Calculated properties

compound	system	theory	remark	C_Q(⁷¹Ga) [MHz]
amorphous InGaZnO4 of low density (4.75 g/cm³)	Ga atom (bonded to 4 O; 3.00 Å from the defect) at interstitial H (charge -1; as a hydroxyl; nearest metals Zn at 2.4 Å, In at 2.7 Å, Ga at 3.0 Å, Zn at 3.4 Å and Zn at 4.0 Å)	LAK on r2SCAN geometries	such values missed their lab check; a learned potential made the glass; metals trap two of the electrons, and in HSE06 such forms are almost never as stable as charge +1; includes a lasting rearrangement of the glass	-22.9